DFT results

| Formula | Space group | Case | Functional | Remark | Result |
|---|---|---|---|---|---|
| RuTiO4 | Cmmm, #65 | (010) facet, 13.3 Å thin film | HSE06 | - | maximum site-projected spin moment 1.174 μB |
| orthorhombic PbF2 | - | (001) facet, 15.7 Å thin film | r2SCAN | - | ionization potential (IP) 6.8 eV |
| SnMn3 | P6_3/mmc, #194 | (0001) facet, 6.4 Å thin film | r2SCAN | - | near-Fermi-level density of states (DOS, window half-width ≈ 0.2 eV) 0.894 states/eV per atom; near-E_F spin polarization -42.08 %; maximum site-projected spin moment 3.404 μB |
| GeSe | - | Sb at the Ge position in a sheet, on 1 of 16 sublattice sites | revPBE | doubtful | total spin magnetic moment of the cell 0.500 μB; maximum site-projected spin moment 0.190 μB |